vanadium disilicide (P6222), He diffusing interstitially, in the slowest direction, within the (001) plane
functional: r2SCAN + harmonic transition-state theory
remark: not checked against measurements; rough, as the barrier is comparable to kT; most of the impurity would be trapped at vacancies, so a measured diffusivity would be lower; reaching this path from the most stable site may cost more
log10 of the diffusion coefficient in m²/s at 100 °C: -11.5
log10 of the diffusion coefficient in m²/s at 400 °C: -9.6
log10 of the diffusion coefficient in m²/s at 800 °C: -8.7
apparent activation energy of the diffusion coefficient at 400 °C: 0.32 eV
log10 of the diffusion pre-exponential factor D_0 (m²/s) at 400 °C: -7.1

BCl3 on clean Ru(10-10), coverage 1.09 per nm², intact
functional: vdW-DF2
remark: the same calculation in r2SCAN+rVV10 missed its lab check; at best metastable, as a reacted form is lower in r2SCAN+rVV10
adsorption energy, defined as E(adsorbate/surface) − E(surface) − E(free adsorbate): -1.07 eV

(101)-oriented alpha-cristobalite SiO2 with 4.9 Q3 Si-OH surface sites per nm², band of the Si-O stretch of OH bonded to Hf and Si (one mode per cell) at the reacting site after the step O-H* + HfI4 → O-HfI3* + HI, 1.6 nm² cell
functional: r2SCAN+rVV10
remark: such values missed their lab check in r2SCAN+rVV10; the product may have lower forms; less sure, as it couples to atoms that were held
ω_harm: 817 cm^-1
harmonic wavenumber ν̃ of the deuterated analogue (D instead of H): 803 cm^-1

2H-tungsten(IV) selenide, N dopant on a Se site, net spin 1 μB at charge 0 and 0 μB at charge -1
functional: r²SCAN
remark: such barriers missed their lab check, and real ones can be far lower
nonradiative hole capture barrier in the Marcus approximation, charge state -1 before capture: 0.56 eV

4H-carborundum, F dopant on a C site, 4H polytype, hexagonal (h) C site, neutral, 1 unpaired electron, F relaxed off the site
functional: r2SCAN + T-matrix
remark: not checked against measurements; leaves out scattering by the defect's spin or reorientation; rough, as a distortion around the defect is nearly unstable
first (lowest) phonon-scattering resonance frequency, from phase shifts, whether sharp or broad: 3.8 THz

wurtzite ZnO, clean (10-10) surface, ordered monolayer of the thiol C6HF5S (R-SH → RS* + H*, R = pentafluorophenyl, H* on a surface anion), 3.98 molecules per nm², 2 per cell
functional: rev-vdW-DF2
remark: not checked against measurements
average reaction energy per adsorbate (uncoated surface and gas as reference, negative = favourable): -2.13 eV
reaction energy per unit area relative to the uncoated surface and gas-phase molecules (negative = favorable): -8.5 eV/nm²

diamond cubic elemental silicon, substitutional Pt dopant neighboring a H interstitial defect, in its lowest form at each charge
functional: HSE06
thermodynamic transition level ε(+1/0) relative to the valence band maximum at a hydrostatic volumetric strain of -1.5%: 0.342 eV
thermodynamic transition level ε(+1/0) relative to the valence band maximum at a hydrostatic volumetric strain of +1.5%: 0.339 eV
E_v-referenced +1/0 charge-state transition energy at -2% biaxial strain in the (001) plane, most favourable orientation: 0.296 eV
ε(+1/0) − E_VBM for the lowest-energy orientation under [110] uniaxial stress at -1% strain: 0.244 eV
ε(+1/0) − E_VBM for the lowest-energy orientation under [110] uniaxial stress at +1% strain: 0.368 eV

initially bare NbN(100), after replacing 2.6 N per nm² by 3 F each, 0.78 nm² cell
functional: RPBE//r2SCAN+rVV10
work function Φ: 5.93 eV
change in surface work function compared with the surface before modification: 2.93 eV

GaP (F-43m) with Zn replacing 1.56% of the Ga atoms (3.9×10²⁰ cm⁻³), periodic array of neutral dopants, at the undoped r2SCAN lattice, no spin-orbit coupling
functional: TASK on r2SCAN geometries
remark: not checked against measurements
shift of the valence band maximum on doping, referenced to the host atomic cores: 0.066 eV
band-unfolding weight of the VBM state: 96 %
projection of the VBM state onto Zn: 1.7 %
CBM shift upon doping, with host-core alignment: 0.033 eV
remaining spectral weight at the bottom of the conduction band: 99 %
Zn-projected weight of the conduction-band edge: 0.3 %

alpha-aluminum(III) oxide, Se dopant on an O site, charge +1, spin 1/2, about C2 symmetry, nucleus: Al with 5 O at 1.75 to 2.11 Å and 1 Se at 2.18 Å, 2.18 Å from the atom with the most spin, mean of 2 alike
functional: DD-PBE0 on HSE06 geometries
remark: this charge is never the stable one; the isotropic part lacks core polarization
isotropic ²⁷Al HFCC: -16.7 MHz
²⁷Al anisotropic hyperfine constant b (A∥ = a + 2b): 0.18 MHz

Si0.5Ge0.5(100)-p(2×2) (clean, asymmetric-dimer model), F atom (bonded to Si of the surface; one of 2 alike) of reacted F2 (split into 2 × F (on Si)), coverage 0.82 per nm²
functional: r2SCAN on r2SCAN+rVV10 geometries
remark: one random arrangement of the alloy; other products may be lower
ground-state Bader charge of F: -0.86 e
final-state Bader charge of F, including the core-hole charge: -0.06 e
screening electrons gained by the adsorbate with the core hole (Bader count, which overstates charge transfer): 0.19
CLS_max − CLS_min for F 1s over like atoms (initial state): 0.33 eV

Zr migration along the Ti-terminated Ir(111)/TiN(111) coincidence interface, matched at 16:13 surface cells, rotated by 13.9°, TiN strained by 0.8% and 0.8%
functional: PBEsol
remark: the same calculation in r2SCAN missed its lab check; an idealized interface; metastable, as the host can rebuild around the defect
activation enthalpy of diffusion in the [-101] direction, including any defect formation enthalpy: 3.99 eV
activation enthalpy of diffusion in the [1-21] direction, including any defect formation enthalpy: 3.99 eV
activation energy in the easiest direction minus the bulk value: -0.47 eV
effective boundary activation energy with segregation, Q_gb + E_seg, minus the bulk activation energy (lowest-Q direction): -0.50 eV

free-standing Hf0.5Zr0.5O2 slab (parent phase: monoclinic P21/c, orientation: (-111), cation layers: 6), Hf and Zr in alternate planes, bare, doped with 2 Lu for Hf and 1 O vacancy per 44 Å² cell, dopants in the middle layers
functional: r2SCAN on r2SCAN+rVV10 geometries
remark: not checked against measurements
lutetium dissolution energy (bixbyite Lu2O3 in, monoclinic HfO2 out): 0.709 eV per Lu
magnitude of the dopant-induced change in the vacuum potential step across the slab: 0.02 eV

surface reaction SiHI2_ad → SiI2_ad + H_ad on Si-terminated Mo3Si(110) in the presence of 14.8 coadsorbed F per nm², 1.35 nm² cell
functional: harmonic transition-state theory on RPBE//rev-vdW-DF2
remark: the surface itself rearranges; the layer rearranges into a higher form than its reference, and a lower one may exist; the layer has a lower arrangement that the search missed; may include a further rebuilding of the surface
log10 of the rate constant of the forward reaction in s⁻¹ at 200 °C: 5.6
log10 of the rate constant of the forward reaction in s⁻¹ at 300 °C: 6.8
log10 of the rate constant of the forward reaction in s⁻¹ at 400 °C: 7.7

baddeleyite (zirconium(IV) oxide), Mg dopant on a Zr site neighboring a N dopant on an O site, in its lowest form at each charge
functional: r²SCAN
remark: not checked against measurements
lowest principal value of the elastic dipole tensor for q = +1, E_F = E_VBM (positive = expansive): -2.7 eV
middle of the three eigenvalues of the elastic dipole P, charge state q = +1, Fermi level pinned at the VBM, P > 0 for expansion: 3.7 eV
P_max(q = +1, E_F = E_VBM), largest eigenvalue of the elastic dipole tensor (positive = expansion): 8.9 eV

boron-containing Σ = 3 (112)[1-10] symmetrical tilt boundary in face-centred cubic Cu, interstitial, 3.19 solute atoms per nm²
functional: LAK + Landauer transport
remark: the same calculation in r2SCAN missed its lab check on pure metals' clean boundaries; the solute changed the boundary's structure; may not be converged
impurity-induced excess boundary resistance (resistance × area): 0.162 fΩ m²
RA: 0.271 fΩ m²
1 − T̄ (T̄ = mean electron transmission probability): 23.4 %
Landauer G/A: 0.8620 ×10¹⁵ S/m²

non-crystalline In–Ga–Zn oxide with [In]:[Ga]:[Zn] = 10:1:1, O atom (neighbours Zn at 2.12 Å (which has 5 O), In at 2.13 Å (6 O), In at 2.14 Å (6 O), In at 2.26 Å (4 O); 3.0 Å from the defect) at an O vacancy holding one H (charge -1; as H on metal; the missing O was bonded to 4 In; nearest metals In at 2.0 Å, In at 2.4 Å, Zn at 2.6 Å, In at 2.8 Å and In at 2.8 Å)
functional: r2SCAN ΔSCF
remark: not checked against measurements; a learned potential made the glass; it may ionize in a larger cell; metals trap two of the electrons, and in HSE06 such forms are almost never as stable as charge +1; includes a lasting rearrangement of the glass; without the cell's charged background, about 0.2 eV higher per unit of positive charge
O 1s core-level shift (CLS) from the mean O binding energy in the pristine film: 0.13 eV

fluorinated (-111) surface of monoclinic HfO2 with 18.3 F atoms per nm², ligand transfer F* + SiFCl3 → Cl* + SiF2Cl2, which hands Cl to a top Hf atom (originally bonded to 5 F and 3 O), 1.31 nm² cell
functional: RPBE//r2SCAN+rVV10
remark: r2SCAN+rVV10 missed its lab check on barriers; the barrier may be largely the molecule's release from another site; the starting site has a lower form; the surface is metastable, as it has a lower form
activation energy E_a, referenced to the adsorbed state: 1.25 eV
transition-state energy vs. reactants at infinite separation: 1.76 eV
reverse reaction barrier with the products still adsorbed: 0.47 eV

sinoite (disilicon dinitride oxide), N antisite on the O site neighboring a missing O atom, in its lowest form at each charge
functional: HSE06
remark: not checked against measurements
change in charged-state formation energy at E_F = VBM, q = +1, hydrostatic ΔV/V = -1.5%: 100 meV
change in charged-state formation energy at E_F = VBM, q = +1, hydrostatic ΔV/V = +1.5%: -126 meV
change in defect formation energy at -2% biaxial strain in the (001) plane for charge state +1, with the Fermi level at the VBM: 161 meV
change in defect formation energy at +2% biaxial strain in the (001) plane for charge state +1, with the Fermi level at the VBM: -452 meV
change in defect formation energy at -1% strain under uniaxial stress along [100], charge state +1, Fermi level at the VBM: 31 meV
change in defect formation energy at +1% strain under uniaxial stress along [100], charge state +1, Fermi level at the VBM: -54 meV

CuCl2(001), reaction Cu* + 2 Cl* + 2 H(Me2amd)(g) → Cu vacancy + Cu(Me2amd)2(g) + 2 HCl(g) (Me2amd = N,N'-dimethylacetamidinate) at a top Cu atom (originally bonded to 4 Cl), 1.67 nm² cell
functional: rev-vdW-DF2//r2SCAN+rVV10
remark: r2SCAN+rVV10 missed its lab check on which materials etch; a lower magnetic state may exist; its electronic state is in doubt
net reaction energy per atom removed: 3.57 eV

non-crystalline In–Ga–Zn oxide with [In]:[Ga]:[Zn] = 3:1:2, In atom (bonded to 6 O; 2.96 Å from the defect) at interstitial H (charge -1; as a hydroxyl; nearest metals Ga at 2.3 Å, Zn at 2.6 Å, In at 2.7 Å, Ga at 2.8 Å and In at 2.8 Å)
functional: r²SCAN
remark: not checked against measurements; a learned potential made the glass; it may ionize in a larger cell; metals trap two of the electrons, and in HSE06 such forms are almost never as stable as charge +1; without the cell's charged background, about 0.2 eV higher per unit of positive charge; with the core hole its sign may differ
In 1s binding energy shift in the initial-state approximation, relative to the In mean in the pristine film: -0.34 eV
In 1s binding energy shift in the initial-state approximation, relative to the same atom without the defect: 0.13 eV

amorphous Ga2O3, O atom (of a hydroxyl; neighbours Ga at 1.88 Å (which has 4 O), Ga at 1.96 Å (6 O); H at 0.978 Å; 0.98 Å from the defect) at interstitial H (charge +1; as a hydroxyl; nearest metals Ga at 2.4 Å, Ga at 2.5 Å, Ga at 2.5 Å, Ga at 2.6 Å and Ga at 3.0 Å)
functional: LAK with a full core hole on r2SCAN geometries
remark: such values missed their lab check; a learned potential made the glass
shift in the O K-edge absorption threshold with respect to the same atom without the defect: 2.27 eV
shift in the center of gravity of the O K-edge absorption relative to the same atom without the defect: 0.93 eV

bare Cu2O(111), reaction Cu* + HCl(g) + CO(g) → Cu vacancy holding 1 H + CuCl(CO)(g) at a top Cu atom (originally bonded to 1 O), 1.24 nm² cell
functional: HSE06-D3(BJ)//r2SCAN+rVV10
remark: not checked against measurements; its electronic state is in doubt
net reaction energy per atom removed: 0.44 eV

a single Fe adatom on bare MgO(100)
functional: HSE06//r2SCAN+rVV10
remark: the same calculation in r2SCAN+rVV10 missed its lab check on barriers
E_a for hopping along the fast-diffusion direction: 0.839 eV